Calculated properties

According to DFT (PBEsol), Co2 Fe1 Mn3 Ni2 (C222) (remark: doubtful) has an energy relative to the composition-weighted average of Mn2CoNi and Fe2CoNi in their I-4m2 forms of 1.506 meV per atom, a VRH Poisson's ratio of 0.235, a longitudinal sound velocity vl (polycrystalline) of 6.367 km/s, a transverse sound velocity vt of the polycrystalline aggregate of 3.748 km/s and a Debye characteristic temperature from elastic data of 562.0 K.